First-principles data

With GGA-PBEsol, we obtain for Re diffusion in the fcc Rh matrix, away from grain boundaries (remark: the same calculation in r2SCAN missed its lab check; not relaxed in its magnetic state) a migration energy of the Re–vacancy pair on Rh sites of 2.84 eV.